First-principles data

Calculations on KRuBi2O6 [R3, No. 146] (-3.6% biaxial (0001) strain at constant perpendicular cell length) with DFT (LDA) yield a density of states N(E) averaged over approximately E_F ± 0.2 eV of 0.488 states/eV per atom and a largest on-site spin moment of 0.000 μB. Calculations on Ru2CoNi2Al3 [R3m, No. 160] (uniaxially strained by +3% along [1-100]) with DFT (LDA) yield a density of states N(E) averaged over approximately E_F ± 0.2 eV of 0.812 states/eV per atom, a spin polarization near the Fermi level of -37.51 % and a largest on-site spin moment of 1.481 μB. Calculations on ZrN [P-62m, No. 189] with DFT-PBEsol yield a density of states N(E) averaged over approximately E_F ± 0.2 eV of 0.677 states/eV per atom, a Hill shear modulus of 81.70 GPa, a Young's modulus (Voigt–Reuss–Hill average) of 218.4 GPa, a single-crystal elastic constant C11 of 305.5 GPa, a single-crystal elastic constant C12 of 215.4 GPa and a single-crystal elastic constant C13 of 123.3 GPa. Experiment gives ZrN (cubic rocksalt, Fm-3m) a shear modulus of 157 GPa. Experiment gives ZrN (fcc, Fm-3m) a Young's modulus of 510 GPa. With MS1, we obtain for Ga4BN4As [R3m, No. 160] a density of states N(E) averaged over approximately E_F ± 0.2 eV of 0.108 states/eV per atom. With DFT-r2SCAN, we obtain for Mg5Y [P4/mmm, No. 123] a density of states N(E) averaged over approximately E_F ± 0.2 eV of 0.487 states/eV per atom. Calculations on Li2AuSb [F-43m, No. 216] (uniaxially strained by +0.75% along [110]) with DFT-PBEsol yield a density of states N(E) averaged over approximately E_F ± 0.2 eV of 0.085 states/eV per atom, a strain energy per atom of 0.119 meV/atom and an applied uniaxial stress (σ > 0 for tension) of 0.381 GPa. Calculations on Pt3Ge [I4/mcm, No. 140] (external pressure of 9 GPa) with vdW-DF-cx (remark: doubtful: the average over energy may be far from the value at the Fermi level itself, and can even change the other way) yield a density of states N(E) averaged over approximately E_F ± 0.2 eV of 0.248 states/eV per atom. With DFT-PBEsol, we obtain for Ni2AuIn2 [P3m1, No. 156] a density of states N(E) averaged over approximately E_F ± 0.2 eV of 0.516 states/eV per atom.